Compound  System  Functional  Remark  Result
amorphous SiO2 with 4.1 OH per nm²  etch step (*O)SiF3 + H2O(g) → *OH + SiF3(OH)(g) (H2O breaking the last Si-O back bond; once the site has reacted with 2 HF), at a site where one Si atom starts bonded to F at 1.57, F at 1.57, F at 1.57, O at 1.59 Å, 1.45 nm² cell  transition-state theory on ωB97M-V//r2SCAN+rVV10  r2SCAN+rVV10 missed its lab check on barriers; one patch of a glass that a learned potential made; one site of one small amorphous model; the surface is metastable, as it has a lower form  log10 of the rate of crossing the barrier in s⁻¹ (from the gas at 1 Torr, per free site, 250 °C) -6.0; log10 of the rate of crossing the barrier in s⁻¹ (from the gas at 1 Torr, per free site, 600 °C) -3.0; log10 of the rate constant of crossing the barrier in s⁻¹ (from the adsorbed state, 25 °C) -12.7; log10 of the rate constant of crossing the barrier in s⁻¹ (from the adsorbed state, 250 °C) -2.2; log10 of the rate constant of crossing the barrier in s⁻¹ (from the adsorbed state, 600 °C) 3.4
clean Si(001)-(2×1)  reaction SiH2I2(g) → SiH2I* + I* (dissociative adsorption; the two halves go to neighbouring atoms of two dimers in one row) at whichever two nearby dimer atoms give the lowest path (bare Si and bare Si), A = 2.36 nm² per surface cell  transition-state theory on RPBE//r2SCAN+rVV10  r2SCAN+rVV10 missed its lab check on barriers; a lower path may exist; a state with two lone dangling bonds may have a lower, spin-polarized form  log10 of the rate of crossing the barrier in s⁻¹ (from the gas at 1 Torr, per free site, 400 °C) -2.2; log10 of the rate of crossing the barrier in s⁻¹ (from the gas at 1 Torr, per free site, 600 °C) -1.5; log10 of the rate of crossing the barrier in s⁻¹ (from the gas at 1 Torr, per free site, 800 °C) -1.0; log10 of the rate of crossing the barrier in s⁻¹ (from the gas at 1 Torr, per free site, 1000 °C) -0.7